RbMgCO3F [P-62m, hexagonal] by r2SCAN => shear modulus 31 GPa, Young's modulus 82 GPa
Hg2AgBS4 [Pmn2_1, orthorhombic] by r2SCAN => electron-phonon coupling λ with 0.05 holes per atom in r2SCAN 0.507, logarithmic mean energy of the phonons that couple with 0.05 holes per atom in r2SCAN 9.7 meV, superconducting temperature by anisotropic theory with 0.05 holes per atom in r2SCAN 1.1 K, superconducting temperature with 0.05 holes per atom in r2SCAN 1.0 K
Sn2Te3 [R-3m, rhombohedral] by r²SCAN+rVV10 => density 6.50 g/cm³, energy above competing phases 0 meV/atom, cohesive energy 3.12 eV/atom, states at Fermi level 0.45 per eV per atom
Gd2ICl5 [Pm], (101) surface by r2SCAN => surface energy 0.08 J/m2
YGaTeO6 [P-31c], temperature: 300, mass of: Y, mass: 23.0 by Boltzmann equation in r²SCAN, with Y's mass set to 23 => mean lattice thermal conductivity at 300 K by the Boltzmann equation in r2SCAN, with one element's mass changed 12.41 W/(m K), lattice thermal conductivity in its best direction at 300 K by the Boltzmann equation in r2SCAN, with one element's mass changed 13.78 W/(m K), lattice thermal conductivity in its worst direction at 300 K by the Boltzmann equation in r2SCAN, with one element's mass changed 9.69 W/(m K), ratio of the best direction's lattice thermal conductivity to the worst's at 300 K by the Boltzmann equation in r2SCAN, with one element's mass changed 1.42, mean lattice thermal conductivity with one isotope of each element at 300 K by the Boltzmann equation in r2SCAN, with one element's mass changed 12.56 W/(m K), mean width of the phonons, as a share of their frequency, at 300 K by the Boltzmann equation in r2SCAN, with one element's mass changed 1.34 %
Al3RuNb2 [P6_3/mmc, hexagonal], (11-20) facet by r2SCAN => surface energy 2.08 J/m2
CuCd2GaS4 [Cm], (11-1) surface by r2SCAN => surface energy 0.36 J/m2
Cs2TeO3 [P321, trigonal] by r²SCAN+rVV10 => bulk modulus 24 GPa